Computed values

Crystal & Space group & Method & Remark & Formation energy per atom [eV atom⁻¹] \\
\hline
Co4ZnGe6 & I-42m & r2SCAN meta-GGA & - & 0.0 \\
Cu1 La2 P4 Pt3 & P$\bar{4}$m2 & r2SCAN meta-GGA & - & -1.1 \\
Co2 Hf2 Mn1 & Immm & r2SCAN meta-GGA & - & -0.2 \\
Ba1 Cl6 Cs1 In1 & P$\bar{3}$1c & r²SCAN+rVV10 & - & -2.1 \\
ZrI2Cl & Amm2 & r²SCAN+rVV10 & - & -1.4 \\
ScGe3Te6 & P21/m & r²SCAN+rVV10 & - & -0.3 \\
Sr5LaMg6 & Immm & r2SCAN meta-GGA & - & -0.1 \\
SrAuScSe3 & Pnma & r2SCAN meta-GGA & - & -1.6 \\
CePdH4 & Cmcm & r2SCAN meta-GGA & - & -0.5 \\
C2 Ga2 Mo3 Ti1 & P3m1 & r2SCAN meta-GGA & - & -0.3 \\
Ag1 Np1 O8 Y2 & C2/m & r2SCAN meta-GGA & Its Ag is formally divalent, but has no moment here. Opposed spins weren't tried, and may lie lower and have a far wider gap, so this state and its values may be false & -2.6 \\
Au1 Bi1 Ca2 & P4/mmm & r²SCAN+rVV10 & - & -0.8 \\
Br8 Ce1 Rb1 Zn2 & R$\bar{3}$ & r²SCAN+U & - & -1.6 \\
GaNpO4(OH)2 & P-1 & r2SCAN meta-GGA & - & -2.0 \\
Ca4 N5 Np1 & I4/m & r2SCAN meta-GGA & - & -1.3 \\
C$_4$H$_6$N$_6$O$_3$ & C2/c & r²SCAN+rVV10 & - & -0.1 \\